First-principles data

| Formula | Space group | Theory | Orbital moment of the most magnetic atom in r2SCAN [μB] |
|---|---|---|---|
| MnTa2B4 | Immm | r2SCAN with spin-orbit coupling in second variation | 0.067 |